Calculated properties

## cubic LiCo2Ge [No. 225]
r2SCAN meta-GGA results
Co d-band centre (occupied states only): -1.38 eV

## orthorhombic CoSbTe [No. 31]
r2SCAN+rVV10 results
Co d-band centre (occupied states only): -2.14 eV

## tetragonal CoGa2Ge [No. 136]
r2SCAN meta-GGA results
Co d-band centre (occupied states only): -2.45 eV